Calculated properties

| Formula | Space group | System | Functional | Remark | Result |
|---|---|---|---|---|---|
| CuPt-ordered In2PAs(11-20) surface | - | 6.3-Å-thick slab | PBEsol | - | average nearest-neighbor distance ⟨d_NN⟩ 2.558 angstrom; vertical distance between the film's topmost and bottommost nuclei 4.835 angstrom; min. internuclear distance 2.514 angstrom |
| Sb2 Se1 Te2 | R3m, rhombohedral | 2D sheet, layer count 3 | PBE+D3(BJ) | - | average nearest-neighbor distance ⟨d_NN⟩ 2.948 angstrom; vertical height h between the lowest and highest atoms 26.72 angstrom; mean interlayer distance 9.743 angstrom |
| nickeline (nickel monoarsenide) | P63/mmc, hexagonal | (10-10)-oriented surface, 15.6-Å-thick slab | r2SCAN | - | average nearest-neighbor distance ⟨d_NN⟩ 2.389 angstrom; vertical distance between the film's topmost and bottommost nuclei 14.31 angstrom; min. internuclear distance 2.349 angstrom |
| C2 Ge1 Si3(010) surface | Cc, monoclinic | 15.2-Å-thick slab | PBEsol | - | average nearest-neighbor distance ⟨d_NN⟩ 1.958 angstrom; vertical distance between the film's topmost and bottommost nuclei 14.59 angstrom; min. internuclear distance 1.783 angstrom |
| TaNbC | P3m1 | (11-20) surface, 7.8 Å film | PBEsol | - | average nearest-neighbor distance ⟨d_NN⟩ 2.112 angstrom; vertical distance between the film's topmost and bottommost nuclei 6.067 angstrom; min. internuclear distance 2.082 angstrom |
| PdCoO2 delafossite(11-20) surface | - | 7.2-Å-thick slab | PBE | - | average nearest-neighbor distance ⟨d_NN⟩ 1.903 angstrom; vertical distance between the film's topmost and bottommost nuclei 5.681 angstrom; min. internuclear distance 1.848 angstrom |
| YSc4N5 | C2/m | (100) surface, 18.8 Å film | PBE | - | average nearest-neighbor distance ⟨d_NN⟩ 2.175 angstrom; vertical distance between the film's topmost and bottommost nuclei 17.30 angstrom; min. internuclear distance 2.016 angstrom |
| Re2B | I4/mcm | (101) surface, 8.7 Å film | LDA | - | average nearest-neighbor distance ⟨d_NN⟩ 2.259 angstrom; vertical distance between the film's topmost and bottommost nuclei 7.157 angstrom; min. internuclear distance 2.183 angstrom |
| Sr2CuO2Br2 | I4/mmm | (100) surface, 10.0 Å film | PBE | - | average nearest-neighbor distance ⟨d_NN⟩ 2.395 angstrom; vertical distance between the film's topmost and bottommost nuclei 8.721 angstrom; min. internuclear distance 1.861 angstrom |
| C2 Cr1 Sc1(11-20) surface | P63/mmc, hexagonal | 8.1-Å-thick slab | PBE | doubtful | average nearest-neighbor distance ⟨d_NN⟩ 1.856 angstrom; vertical distance between the film's topmost and bottommost nuclei 6.443 angstrom; min. internuclear distance 1.444 angstrom |
| B2 CoFe(110) surface | Pm-3m, cubic | 9.9-Å-thick slab | PBEsol | - | average nearest-neighbor distance ⟨d_NN⟩ 2.388 angstrom; vertical distance between the film's topmost and bottommost nuclei 7.968 angstrom; min. internuclear distance 2.328 angstrom |
| Bi1 S4 Ta1 | Cm, monoclinic | 2D sheet, layer count 3 | PBE+D3(BJ) | - | average nearest-neighbor distance ⟨d_NN⟩ 2.494 angstrom; vertical height h between the lowest and highest atoms 15.07 angstrom |
| Cd1 I8 Mg3 | - | 2D sheet | PBE | - | average nearest-neighbor distance ⟨d_NN⟩ 2.961 angstrom; vertical height h between the lowest and highest atoms 3.384 angstrom; unit cell dimension a 8.478 angstrom; mean separation ⟨d⟩ between cadmium and its 6 closest neighbors 3.019 angstrom; mean separation ⟨d⟩ between magnesium and its 6 closest neighbors 2.957 angstrom |
| Al3 In1(100) surface | I4/mmm, tetragonal | 6.3-Å-thick slab | PBE | - | average nearest-neighbor distance ⟨d_NN⟩ 2.952 angstrom; vertical distance between the film's topmost and bottommost nuclei 5.058 angstrom; min. internuclear distance 2.875 angstrom |
| Pb1 Sn1(11-20) surface | R-3m, rhombohedral | 8.5-Å-thick slab | PBEsol | - | average nearest-neighbor distance ⟨d_NN⟩ 3.220 angstrom; vertical distance between the film's topmost and bottommost nuclei 6.588 angstrom; min. internuclear distance 3.094 angstrom |
| zirconium(III) nitride | - | (10-10) surface slab, approx. thickness 8 Å, Ta instead of the outermost Zr | PBE | - | average nearest-neighbor distance ⟨d_NN⟩ 2.204 angstrom; vertical height h between the lowest and highest atoms 6.661 angstrom; nearest-neighbour distance from a substitution site to the rest of the slab 2.135 angstrom |
| Cd2 Mg1 O4 Zn1(11-20) surface | P3m1, trigonal | 8.5-Å-thick slab | PBEsol | - | average nearest-neighbor distance ⟨d_NN⟩ 2.014 angstrom; vertical distance between the film's topmost and bottommost nuclei 7.413 angstrom; min. internuclear distance 1.873 angstrom |
| N2 Sc1 Y1 | - | (110) surface slab, ≈10-Å-thick layer, film plane {100} in the underlying cubic frame, outermost Y exchanged for Ga | PBE | - | average nearest-neighbor distance ⟨d_NN⟩ 2.163 angstrom; vertical height h between the lowest and highest atoms 6.978 angstrom; nearest-neighbour distance from a substitution site to the rest of the slab 2.059 angstrom |
| Co2 Ni1 Si3 Ti3(110) surface | Amm2, orthorhombic | 6.9-Å-thick slab | PBEsol | - | average nearest-neighbor distance ⟨d_NN⟩ 2.297 angstrom; vertical distance between the film's topmost and bottommost nuclei 6.451 angstrom; min. internuclear distance 2.199 angstrom |
| lanthanum silver oxysulfide(100) surface | P4/nmm, tetragonal | 16.4-Å-thick slab | PBE | - | average nearest-neighbor distance ⟨d_NN⟩ 2.466 angstrom; vertical distance between the film's topmost and bottommost nuclei 14.29 angstrom; min. internuclear distance 2.225 angstrom |
| Ge1 O4 Si1(110) surface | C2221, orthorhombic | 15.2-Å-thick slab | PBE | - | average nearest-neighbor distance ⟨d_NN⟩ 1.664 angstrom; vertical distance between the film's topmost and bottommost nuclei 14.07 angstrom; min. internuclear distance 1.621 angstrom |
| hafnium(IV) oxide | - | (010) surface slab, approx. thickness 8 Å, W instead of the outermost Hf | PBEsol | - | average nearest-neighbor distance ⟨d_NN⟩ 1.953 angstrom; vertical height h between the lowest and highest atoms 6.215 angstrom; nearest-neighbour distance from a substitution site to the rest of the slab 1.801 angstrom |
| Hf1 Si2 Zr1(010) surface | P21/m, monoclinic | 7.6-Å-thick slab | PBE | - | average nearest-neighbor distance ⟨d_NN⟩ 2.551 angstrom; vertical distance between the film's topmost and bottommost nuclei 5.824 angstrom; min. internuclear distance 2.412 angstrom |
| B4 magnesium selenide(11-20) surface | - | 8.4-Å-thick slab | r2SCAN | - | average nearest-neighbor distance ⟨d_NN⟩ 2.514 angstrom; vertical distance between the film's topmost and bottommost nuclei 6.628 angstrom; min. internuclear distance 2.488 angstrom |